DFT results

| Crystal | Space group | System | Method | Remark | Work function [eV] |
|---|---|---|---|---|---|
| monoclinic TaSn$_{2}$SSe$_{5}$ | Cm | 2D form, 1L | rVV10 | - | 5.44 |
| orthorhombic MnNiGe(010) slab | Pnma | film thickness 5.4 Å | r2SCAN | - | 4.64 |
| monoclinic PtSn$_{2}$V$_{2}$Se$_{10}$ | Cm | 2D form, 1L | HSE06 | not the ground state; doubtful: this k-mesh is coarse for a metal | 6.02 |
| rhombohedral Cu$_{2}$Sn$_{3}$(0001) slab | R-3c | film thickness 7.9 Å | BEEF-vdW | - | 4.19 |
| Pt$_{2}$Zn$_{4}$AlSi | - | (11-20)-oriented film, thickness t ≈ 10 Å (ordered-cell indices) | HSE06 | - | 4.77 |
| tetragonal ScZr$_{4}$Cu(110) slab | P4/mmm | film thickness 8.9 Å | HSE06 | - | 3.45 |
| Mg5In6Al | Immm | (001) surface, 6.8 Å film | BEEF-vdW | - | 4.09 |
| rhombohedral IrPt$_{3}$Sb$_{8}$(0001) slab | R-3 | film thickness 3.7 Å | MS-B86bl | - | 4.46 |